Crystal  Space group  Case  Method  Density of states within about 0.4 eV of the Fermi level [states/eV per atom]
trigonal BaCaMg8Y2  P3m1, trigonal  -  DFT-r2SCAN  0.781
AgCuAl2  P2/m  neutral Cu vacancy, 32-atom cell  DFT-r2SCAN  0.321